Simulation summary

| formula | symmetry | case | method | remark | result |
|---|---|---|---|---|---|
| LaAlSeS | Pm | +1.6% biaxial strain in the (001) plane | r2SCAN | - | E_strain 4.626 meV/atom; ⟨σ∥⟩ (tension positive) 1.881 GPa |
| TaNbAu3 | Cmcm | - | r2SCAN | - | frequency of the lowest Γ-point optical mode (negative values denote imaginary frequencies) 56.12 cm⁻¹ |
| Zr5TiSn2 | #139 | - | PBEsol | - | average volume per atom 20.8 Å^3/atom |
| silicon dioxide | #14 | -0.8% isotropic strain within the (001) plane | r2SCAN | - | distance from Si to its farthest first-shell neighbor 1.614 Å; εzz (z normal to the (001) plane) 0.406 % |
| V2Ni4Al3Ga3 | #139 | - | PBEsol | without LO-TO splitting | ω_max(Γ) 339 cm⁻¹ |
| B19 nickel titanium | - | - | r2SCAN | - | DOS within ~0.2 eV of EF 0.902 states/eV per atom; average Fermi velocity 2.891 10⁵ m/s |
| Bi4Te4SeS | #10 | - | LDA | - | average volume per atom 30.4 Å^3/atom |
| In2Ga2AsP2Sb | #3 | ε_biax = +2% in the (100) plane, all other strains zero | r2SCAN | without LO-TO splitting | ω_max(Γ) 297 cm⁻¹ |
| La3Sn | I4/mmm | - | r2SCAN | - | calculated Eg 0.00 eV |
| N2S3O | #9 | at 8 GPa | r2SCAN+D3(BJ) | - | average volume per atom 14.0 Å^3/atom |
| CuNiGe3O8 | #8 | -2.25% isotropic strain within the (100) plane | vdW-DF-C09 | - | largest single-site spin moment (m_max) 1.542 μ_B |
| MgCu2HfTe4 | #121 | -2% isotropic strain within the (001) plane | r2SCAN | - | average volume per atom 29.4 Å^3/atom |